DFT results

| Formula | Symmetry | Functional | Logarithmic derivative of the magnetic moment with respect to volume | Inverse volume compressibility [GPa] |
|---|---|---|---|---|
| Ca2Ni21B6 | Fm-3m | r2SCAN meta-GGA | 5.75 | 199 |
| Fe₄Pt₅Au | P4/mmm | r2SCAN meta-GGA | 0.41 | 210 |
| Co₂N | Pnnm | r2SCAN meta-GGA | 3.93 | 197 |
| Ni₃IrPt₄ | I4/mmm | r2SCAN meta-GGA | 1.58 | 252 |